DFT-LDA gives ZrHf3O8 in C222 an electron effective mass of 0.62 m_e.

PBEsol+SOC gives a nanosheet of Bi2PbTe4 an electron effective mass of 0.11 m_e.

GGA-PBEsol predicts that ordered Sc0.625Al0.375N in R-3m (external pressure of 12 GPa) (remark: doubtful: the gap is so narrow that the bands may be inverted) has an electron effective mass of 0.29 m_e.

rev-vdW-DF2 gives ordered Sn0.5Ge0.5S in Pmn2_1 (+3% shear deformation between [001] and [010]) (remark: doubtful: the k-points may have missed a band edge, or a crossing of bands) an electron effective mass of 0.25 m_e.

r²SCAN gives TaYO4 in Pmn2_1 (remark: doubtful: the result may have an error that comes from the set-up or the analysis) an electron effective mass of 0.81 m_e.

GGA-PBEsol predicts that TaY3O7 in C222_1 (biaxially strained by +3% in the (001) plane) has an electron effective mass of 1.16 m_e.

PBE+D4 predicts that GaLiCs2H4F2 in C2/m (-2% uniaxial strain parallel to [001]) has an electron effective mass of 0.60 m_e.

GGA-PBEsol gives ordered Ga0.5Al0.5N in P3m1 (biaxially strained by +1.6% in the (0001) plane, cell otherwise fixed) an electron effective mass of 0.23 m_e.

WC gives Ca2PI in R-3m an electron effective mass of 0.47 m_e.

GGA-PBEsol gives WZrO5 in I4mm an electron effective mass of 0.43 m_e.

PBE+D3 predicts that GaInO3 in R3c (+1.5% uniaxial strain parallel to [0001]) has an electron effective mass of 0.18 m_e.

GGA-PBE gives Ba3B2N4 in P2_12_12_1 (biaxially strained by +2.4% in the (001) plane) (remark: doubtful: the result may have an error that comes from the set-up or the analysis) an electron effective mass of 0.71 m_e.

DFT-LDA predicts that cerussite (PbCO3) has an electron effective mass of 0.63 m_e.

PBE+D3(BJ) gives ZnSiN2 in R3m an electron effective mass of 0.26 m_e.

LAK predicts that ordered HfS0.5Se1.5 in C2 has an electron effective mass of 1.10 m_e.

revPBE gives MgLi2Si2O6 in R-3 (external pressure of 12 GPa) an electron effective mass of 0.54 m_e.

GGA-PBE predicts that GeSi2 in I-4m2 (remark: doubtful) has an electron effective mass of 0.27 m_e.

GGA-PBEsol gives ordered Ba0.5Sr0.5Nb2O6 in P2/m (remark: doubtful) an electron effective mass of 3.71 m_e.

GGA-PBE predicts that ordered Ba0.8Sr0.2ZrO3 in Cmmm (biaxially strained by +0.75% in the (001) plane) has an electron effective mass of 0.52 m_e.

GLLB-SC predicts that In2GaP3 in Cm (-1% biaxial strain in the (001) plane) has an electron effective mass of 0.12 m_e.

GGA-PBE predicts that cristobalite-like GeSe2 in I-42d has an electron effective mass of 0.80 m_e.

GGA-PBEsol gives TaBi2SbO8 in Cm (biaxially strained by +1.5% in the (010) plane, cell otherwise fixed) an electron effective mass of 1.03 m_e.

r²SCAN gives MgCd4Zn3O8 in Pm (+2.4% uniaxial strain along [001]) an electron effective mass of 0.14 m_e.

GGA-PBE gives AlGa3In2N6 in P3m1 (biaxially strained by -1.6% in the (11-20) plane) an electron effective mass of 0.11 m_e.